First-principles data

transition-state theory on optB88-vdW//r²SCAN+rVV10 predicts that the reaction O-H* + MoOF4 → O-MoOF3* + HF at a full inhibitor layer of bis(dimethylamino)dimethylsilane (bound by SiMe2(NMe2)2 + H* → SiC4H12N* + C2H7N; 1.8 per nm²) on amorphous Al$_{2}$O$_{3}$ with 7.2 OH per 100 Å² of surface (surface cell area 1.11 nm², p = 10 Pa) (remark: not checked against measurements; a higher saddle may lie on the way; one patch of a glass that a learned potential made; the slab has a lower form; with estimated vibrations) has a log10 of the net rate per site in s⁻¹, ignoring competing reactions (250 °C) of 4.2, a log10 of the net rate per site in s⁻¹, ignoring competing reactions (400 °C) of 4.2 and a log10 of the net rate per site in s⁻¹, ignoring competing reactions (550 °C) of 4.1.

HSE06 + Boltzmann transport with a constant mean free path gives monoclinic bismuth iodide Bi$_{9}$I$_{2}$ (space group P2$_{1}$/m) (r2SCAN-relaxed structure, b < a < c) (remark: the same calculation in r2SCAN missed its lab check; without dispersion, so weakly bound layers or chains may lie too far apart; the mean Hall coefficient's sign depends on the scattering that is assumed; so anisotropic that a polycrystal's value can lie far from the mean) an ordinary weak-field Hall coefficient at 295 K (negative if electron-like) (averaged over directions) of 9.52 ×10⁻¹⁰ m³/C.